Ba3YSb3 in C2/c, Sr substituting for Ba (4-fold site), 1 in 12 by SevenNet-l3i5+D3(BJ) (machine-learned potential) → ΔE_sub 0.1 eV
CHf₃N₃Zr₃ in Cm, bismuth-on-hafnium substitution (next to 3 N), 1 in 9 by PBEsol → ΔE_sub 2.2 eV
Au5Sn in R32, Fe substituting for Sn, 1 in 4 by r2SCAN (remark: doubtful) → ΔE_sub 0.6 eV
Mg₂MnS₈Sc₃ in R-3m, sodium-on-magnesium substitution, 1 in 4 by LDA (remark: doubtful: it includes the strain energy of another functional's geometry) → ΔE_sub 1.0 eV